Computed values

Q: What does PET-MAD-S 1.6 (machine-learned potential) give for monoclinic potassium lithium indium fluoride K4LiInF8 (space group C2/m, no. 12)?
A: The lowest Γ-point phonon frequency excluding acoustic modes (imaginary reported as negative) is 39.03 cm⁻¹.

Q: What does PET-OMAD-S (machine-learned potential) give for monoclinic zirconium tungsten vanadium nitride Zr2WVN4 (space group Cm, no. 8)?
A: The lowest Γ-point phonon frequency excluding acoustic modes (imaginary reported as negative) is 139.8 cm⁻¹.

Task: estimate the MACE-MPA-0 (machine-learned potential) result for cubic MnPtNiGa intermetallic (space group F-43m, no. 216).
Answer: lowest Γ-point phonon frequency excluding acoustic modes (imaginary reported as negative) 121.4 cm⁻¹

Task: estimate the PBE result for B20 CoSi (space group P2_13, no. 198).
Answer: lowest Γ-point phonon frequency excluding acoustic modes (imaginary reported as negative) 176.2 cm⁻¹

Task: estimate the PBEsol result for wurtzite AlN (space group P6_3mc, no. 186) (+2% [0001] uniaxial strain, lateral dimensions fixed).
Answer: lowest Γ-point phonon frequency excluding acoustic modes (imaginary reported as negative) 232.0 cm⁻¹

Task: estimate the PET-OMAD-S (machine-learned potential) result for orthorhombic PbSi3C2Ge2 (space group Cmm2, no. 35).
Answer: lowest Γ-point phonon frequency excluding acoustic modes (imaginary reported as negative) 70.40 cm⁻¹

Task: estimate the optB88-vdW result for Al4PN3 (space group Cm).
Answer: lowest Γ-point phonon frequency excluding acoustic modes (imaginary reported as negative) 149.3 cm⁻¹

Q: What does PBE give for an ultrathin sheet of MoSeTe (uniaxially strained in-plane by +0.75%, normal to a shortest lattice vector)?
A: The lowest Γ-point phonon frequency excluding acoustic modes (imaginary reported as negative) is 132.7 cm⁻¹.

Q: What does SevenNet-0+D3(BJ) (machine-learned potential) give for trigonal cesium lithium sulfide CsLiS2 (space group P3m1, no. 156)?
A: The lowest Γ-point phonon frequency excluding acoustic modes (imaginary reported as negative) is -138.1 cm⁻¹.

Q: What does rigid-ion Morse (force field) give for ilmenite-type ZnSnO3 (space group R-3) (+3% biaxial strain in the (0001) plane)?
A: The lowest Γ-point phonon frequency excluding acoustic modes (imaginary reported as negative) is 106.4 cm⁻¹.

Task: estimate the Tersoff (force field) result for hexagonal Ge3Si (space group P-6m2, no. 187) (under uniaxial strain of -3% in the [0001] direction).
Answer: lowest Γ-point phonon frequency excluding acoustic modes (imaginary reported as negative) 74.90 cm⁻¹

Q: What does PBE give for a sheet of NbSe2 (-1.5% biaxial strain in its plane)?
A: The lowest Γ-point phonon frequency excluding acoustic modes (imaginary reported as negative) is 127.0 cm⁻¹.